We ran hybrid DFT (HSE06) on Na (Im-3m) and found that its calculated band-gap energy is 0.0 eV. In experiments on it, the band gap is 0 eV (bcc, a metal, no gap).
When Au2Ti (I4/mmm, tetragonal) is calculated with HISS, the calculated band-gap energy is 0.0 eV.
When the (1 1 0) face of calcium nitride hydride (Fd-3m, cubic) (film thickness 8.8 Å) is calculated with WC, the calculated band-gap energy is 1.0 eV.
When Sn2ZrSe3Te3 (Cm, monoclinic) is calculated with rev-vdW-DF2, the calculated band-gap energy is 0.0 eV.
When the (100) surface of KHBr2 (I4/mcm) (14.5 Å film) is calculated with hybrid DFT (HSE06), the calculated band-gap energy is 5.6 eV.
We ran GW (G0W0 from r2SCAN) on Mo3WS8 (Imm2) and found that its calculated band-gap energy is 1.3 eV.
When the (10-10) face of SnPtCa (P-62m, hexagonal) (film thickness 19.1 Å) is calculated with HSE12s, the calculated band-gap energy is 0.0 eV.
When the (10-10) face of RuSc6P2 (P-62m, hexagonal) (film thickness 6.2 Å) is calculated with DFT (r2SCAN), the calculated band-gap energy is 0.0 eV.
We ran PBEsol+DMFT on AgPd2Sc3 (P4/mmm, tetragonal) and found that its calculated band-gap energy is 0.0 eV.
We ran hybrid DFT (HSE06) on the (1 0 0) face of Pd7Sc3 (C2/m, monoclinic) (film thickness 21.1 Å) and found that its calculated band-gap energy is 0.0 eV.
We ran HISS+SOC on the (1 0 0) face of AlIn2As2Sb (I-4m2, tetragonal) (film thickness 8.6 Å) and found that its calculated band-gap energy is 1.5 eV.
When InAg3 (Fmmm, orthorhombic) is calculated with DFT (r2SCAN), the calculated band-gap energy is 0.0 eV.
We ran HSE12s+SOC on the (1 1 0) face of strontium pyrotantalate (C2/m, monoclinic) (film thickness 11.2 Å) and found that its calculated band-gap energy is 5.7 eV. Experiment gives bulk Sr2Ta2O7 (Cmcm) a band gap of 4.6 eV (powder).
When the (1 0 0) face of Ni2CoMo3Si3 (Imm2, orthorhombic) (film thickness 3.7 Å) is calculated with HSE12, the calculated band-gap energy is 0.0 eV.
We ran HISS on CuAgSr (I-4m2, tetragonal) and found that its calculated band-gap energy is 0.0 eV.
We ran hybrid DFT (HSE06) on the (11-20) face of CoSrAsO6 (P312, trigonal) (film thickness 4.9 Å) and found that its calculated band-gap energy is 2.6 eV.
When a freestanding sheet of OsKOCl4 (C2/m, monoclinic) (1L) is calculated with HSE06+D3(BJ), the calculated band-gap energy is 0.0 eV.
When the (1 1 1) face of Mg2Ca6O (Fm-3m, cubic) (film thickness 17.5 Å) is calculated with hybrid DFT (HSE06), the calculated band-gap energy is 0.0 eV.
We ran hybrid DFT (HSE06) on KCaBrI2 (P21/m) (remark: doubtful: it relaxed to a cell whose proportions differ from the given one's by over 8%) and found that its calculated band-gap energy is 5.2 eV.
When the (1 0 0) face of Ga4InAs4Sb (Imm2, orthorhombic) (film thickness 6.2 Å) is calculated with DFT (PBEsol), the calculated band-gap energy is 0.0 eV.
We ran HISS on Mg2RaS3 (Immm, orthorhombic) and found that its calculated band-gap energy is 3.5 eV.
We ran MS-PBEl on MgCdY2As2O2 (P-4m2, tetragonal) and found that its calculated band-gap energy is 1.3 eV.
When ullmannite-type BiIrSe is calculated with hybrid DFT (HSE06), the calculated band-gap energy is 1.2 eV.
When Cu4LuYO8 (I-4, tetragonal) is calculated with hybrid DFT (HSE06), the calculated band-gap energy is 0.0 eV.